Simulation summary

compound; symmetry; functional; remark; result
HfMoZr₂Si₄; #47; vdW-DF-cx; -; electronic DOS in a window of about ±0.2 eV centered on the Fermi energy 0.552 states/eV per atom
TiMoNiCo₅; #25; r2SCAN; doubtful; "electronic DOS in a window of about ±0.2 eV centered on the Fermi energy 0.849 states/eV per atom; spin polarization near the Fermi level -39.86 %; largest atomic spin magnetic moment 1.589 μ_B"